DFT results

TASK on r2SCAN geometries gives SnO2 (P42/mnm) heavily doped with Mn to 1.1×10²¹ cm⁻³ (4.17% substitution of Sn) (periodic neutral impurities, r2SCAN lattice of the undoped host, spin-orbit coupling neglected) (remark: not checked against measurements) a mean energy of the lowest minority-spin Mn d level in the conduction band (above the valence band edge) of 3.59 eV, a bottom of the lowest minority-spin Mn d level in the conduction band (above the valence band edge) of 3.32 eV, a top of the lowest minority-spin Mn d level in the conduction band (above the valence band edge) of 3.77 eV, a filling of the lowest minority-spin Mn d level in the conduction band of 0.0 % and a share on Mn of the lowest minority-spin Mn d level in the conduction band of 87 %.